Calculated properties

[MACE-MPA-0 (machine-learned potential)] VMoN2 (R-3m, no. 166): modulus of rigidity (Hill average) = 90.25 GPa, Young's modulus (Voigt–Reuss–Hill average) = 241.9 GPa, C11 = 409.3 GPa, C12 = 197.8 GPa, C13 = 188.2 GPa, C33 = 323.9 GPa
[DFT-LDA] cubic PbTiO3 (Pm-3m, no. 221): modulus of rigidity (Hill average) = 105.1 GPa, Young's modulus (Voigt–Reuss–Hill average) = 269.3 GPa, C11 = 347.3 GPa, C12 = 133.8 GPa, C44 = 104.0 GPa; vs experiment: C11 = 234 GPa (cubic paraelectric, 783 K), C44 = 62 GPa (cubic paraelectric, 783 K); PbTiO3 (P4mm): Young's modulus = 81 GPa (298 K)